Relaxed structures from a DFT study of Be on Ga's site next to N on As's site in GaAs (F-43m)

They can include metastable forms, forms that only their symmetry keeps from distorting, and reference structures, such as a clean host or a free molecule. Many lattices were held, and may come from another functional. Learned potentials proposed many of the starting structures, and made any amorphous part.

A supercell with the defect (107 As, 1 Be, 107 Ga and 1 N atoms, charge -1), relaxed in r2SCAN:
216
Lattice="0 0 -17.0037 17.0042 0 0 0 -17.0043 0" pbc="T T T"
As 1.405 -15.688 -15.687
As 1.406 -4.175 -15.677
As 4.151 -1.428 -15.687
As 15.663 -1.427 -15.676
As 7.076 -15.594 -15.593
As 12.762 -15.596 -15.596
As 4.245 -12.763 -15.593
As 9.919 -12.758 -15.592
As 15.595 -12.763 -15.596
As 1.416 -9.917 -15.592
As 7.08 -9.919 -15.592
As 12.757 -9.919 -15.592
As 4.241 -7.075 -15.596
As 9.919 -7.081 -15.592
As 15.592 -7.072 -15.599
As 7.074 -4.243 -15.596
As 12.766 -4.246 -15.599
As 9.921 -1.417 -15.591
Ga 0.004 -14.234 -14.233
Ga 5.665 -14.173 -14.173
Ga 11.343 -14.177 -14.176
Ga 2.829 -11.344 -14.178
Ga 8.502 -11.336 -14.174
Ga 14.176 -11.341 -14.175
Ga 0.001 -8.489 -14.182
Ga 5.661 -8.495 -14.177
Ga 11.337 -8.502 -14.173
Ga 8.498 -5.662 -14.175
Ga 14.171 -5.668 -14.177
Ga 2.825 -5.61 -14.23
Ga 5.605 -2.829 -14.233
Ga 11.35 -2.833 -14.182
Ga 17.002 -2.837 -14.192
Ga 2.832 -0.002 -14.198
Ga 8.495 -0.006 -14.177
Ga 14.229 -0.008 -14.23
As 4.245 -15.594 -12.762
As 9.919 -15.593 -12.757
As 15.595 -15.596 -12.763
As 1.41 -12.787 -12.787
As 7.084 -12.755 -12.754
As 12.756 -12.756 -12.755
As 4.246 -9.919 -12.758
As 9.919 -9.919 -12.754
As 15.592 -9.917 -12.757
As 1.42 -7.052 -12.786
As 7.083 -7.082 -12.755
As 12.755 -7.084 -12.753
As 4.242 -4.243 -12.764
As 9.922 -4.246 -12.757
As 15.589 -4.249 -12.759
As 1.417 -1.418 -12.764
As 7.051 -1.424 -12.787
As 12.787 -1.412 -12.785
Ga 2.829 -14.179 -11.343
Ga 8.502 -14.175 -11.336
Ga 14.177 -14.176 -11.339
Ga 0.004 -11.349 -11.348
Ga 5.664 -11.336 -11.336
Ga 11.339 -11.337 -11.336
Ga 2.829 -8.488 -11.349
Ga 8.502 -8.5 -11.336
Ga 14.176 -8.499 -11.333
Ga 0.003 -5.66 -11.34
Ga 5.663 -5.662 -11.34
Ga 11.34 -5.663 -11.332
Ga 2.827 -2.83 -11.338
Ga 8.49 -2.831 -11.347
Ga 14.179 -2.831 -11.339
Ga 0.005 -0.008 -11.338
Ga 5.66 -0.005 -11.343
Ga 11.351 -0.006 -11.349
As 1.417 -15.592 -9.917
As 7.081 -15.593 -9.919
As 12.758 -15.593 -9.918
As 4.246 -12.758 -9.919
As 9.919 -12.755 -9.919
As 15.593 -12.758 -9.916
As 1.415 -9.915 -9.915
As 7.084 -9.919 -9.919
As 12.756 -9.918 -9.917
As 4.246 -7.081 -9.919
As 9.92 -7.083 -9.918
As 15.592 -7.077 -9.914
As 1.416 -4.248 -9.916
As 7.08 -4.246 -9.916
As 12.761 -4.246 -9.914
As 4.247 -1.417 -9.917
As 9.923 -1.419 -9.915
As 15.591 -1.418 -9.915
Ga 0.002 -14.184 -8.487
Ga 5.662 -14.177 -8.495
Ga 11.337 -14.174 -8.5
Ga 2.829 -11.35 -8.487
Ga 8.502 -11.337 -8.499
Ga 14.176 -11.334 -8.498
Ga 0.009 -8.475 -8.474
Ga 5.665 -8.502 -8.501
Ga 11.341 -8.498 -8.496
Ga 2.83 -5.665 -8.489
Ga 8.505 -5.663 -8.498
Ga 14.188 -5.652 -8.48
Ga 0.008 -2.827 -8.484
Ga 5.656 -2.833 -8.488
Ga 11.364 -2.826 -8.474
Ga 2.82 -0.015 -8.488
Ga 8.489 -0.006 -8.487
Ga 14.175 -0.006 -8.488
As 4.242 -15.596 -7.076
As 9.92 -15.593 -7.08
As 15.594 -15.601 -7.07
As 1.422 -12.785 -7.052
As 7.083 -12.755 -7.082
As 12.755 -12.754 -7.083
As 4.246 -9.919 -7.081
As 9.921 -9.918 -7.082
As 15.593 -9.914 -7.077
As 7.085 -7.084 -7.083
As 12.759 -7.079 -7.079
As 4.239 -4.246 -7.072
As 9.924 -4.246 -7.077
As 15.603 -4.236 -7.055
As 1.416 -1.419 -7.059
As 7.053 -1.412 -7.051
As 1.405 -7.033 -7.033
As 12.805 -1.43 -7.033
Ga 8.499 -14.176 -5.661
Ga 14.172 -14.18 -5.667
Ga 0.004 -11.341 -5.659
Ga 5.663 -11.341 -5.662
Ga 11.34 -11.334 -5.662
Ga 2.83 -8.489 -5.664
Ga 8.505 -8.499 -5.662
Ga 14.188 -8.481 -5.65
Ga 5.661 -5.668 -5.667
Ga 11.358 -5.652 -5.65
Ga 8.498 -2.831 -5.66
Ga 11.351 -0.006 -5.663
Ga 2.828 -14.231 -5.61
Ga 0.037 -5.559 -5.558
Ga 2.796 -2.874 -5.614
Ga 14.28 -2.799 -5.558
Ga 5.608 -0.008 -5.609
Ga 16.965 -0.042 -5.612
As 1.408 -15.676 -4.176
As 7.075 -15.596 -4.243
As 12.768 -15.601 -4.245
As 4.242 -12.763 -4.243
As 9.922 -12.758 -4.245
As 15.59 -12.76 -4.249
As 1.416 -9.916 -4.248
As 7.08 -9.916 -4.246
As 12.761 -9.914 -4.246
As 4.238 -7.071 -4.246
As 9.924 -7.077 -4.246
As 15.603 -7.054 -4.235
As 7.078 -4.249 -4.249
As 12.783 -4.236 -4.235
As 4.162 -1.426 -4.175
As 9.923 -1.418 -4.247
As 1.335 -4.066 -4.069
As 15.772 -1.504 -4.066
Ga 2.794 -5.615 -2.876
Ga 14.226 -0.042 -2.874
Ga -0.002 -14.194 -2.836
Ga 5.605 -14.234 -2.829
Ga 11.351 -14.184 -2.832
Ga 2.826 -11.339 -2.829
Ga 8.49 -11.349 -2.83
Ga 14.179 -11.341 -2.83
Ga 0.007 -8.485 -2.827
Ga 5.655 -8.489 -2.833
Ga 11.364 -8.475 -2.825
Ga 8.498 -5.66 -2.83
Ga 14.28 -5.559 -2.797
Ga 5.645 -2.836 -2.836
Ga 11.354 -2.828 -2.826
Ga 8.5 -0.008 -2.829
Ga 2.573 -0.261 -2.625
Be 0.342 -2.499 -2.492
As 15.769 -4.066 -1.498
N 1.362 -1.471 -1.472
As 4.151 -15.688 -1.429
As 15.662 -15.676 -1.426
As 9.921 -15.592 -1.417
As 1.416 -12.765 -1.418
As 7.051 -12.787 -1.424
As 12.786 -12.785 -1.412
As 4.246 -9.917 -1.417
As 9.923 -9.915 -1.419
As 15.59 -9.916 -1.418
As 1.414 -7.058 -1.42
As 7.052 -7.052 -1.414
As 12.804 -7.034 -1.429
As 4.161 -4.175 -1.428
As 9.922 -4.248 -1.417
As 7.073 -1.418 -1.417
As 12.779 -1.419 -1.418
Ga 2.574 -2.625 -0.26
Ga 0.209 -0.261 -0.261
Ga 2.833 -14.2 -0.002
Ga 8.496 -14.179 -0.005
Ga 14.229 -14.231 -0.007
Ga 11.351 -11.35 -0.005
Ga 0.005 -11.339 -0.008
Ga 5.66 -11.344 -0.006
Ga 2.819 -8.488 -0.015
Ga 8.488 -8.488 -0.006
Ga 14.174 -8.49 -0.004
Ga 11.349 -5.665 -0.004
Ga 5.607 -5.61 -0.009
Ga 16.962 -5.615 -0.04
Ga 14.223 -2.875 -0.038
Ga 8.5 -2.83 -0.007
Ga 5.64 -0.002 -0.002
Ga 11.35 -0.015 -0.014
